{"compound": "monoclinic Sr3B2S6", "space_group": "C2/c", "method": "r²SCAN+U, at the ground state's structure", "estimated energy separation from the Ce³⁺ 5d state to the conduction band minimum [eV]": 0.82}
{"compound": "monoclinic Rb3GdBr6", "space_group": "C2/c", "method": "r²SCAN+U, at the ground state's structure", "estimated energy separation from the Ce³⁺ 5d state to the conduction band minimum [eV]": 0.86}
{"compound": "orthorhombic KLuMgSe3", "space_group": "Cmcm", "method": "r²SCAN+U, at the ground state's structure", "estimated energy separation from the Ce³⁺ 5d state to the conduction band minimum [eV]": 0.57}
{"compound": "monoclinic TlLaP2S6", "space_group": "P2_1/c", "method": "r²SCAN+U, at the ground state's structure", "estimated energy separation from the Ce³⁺ 5d state to the conduction band minimum [eV]": 0.30}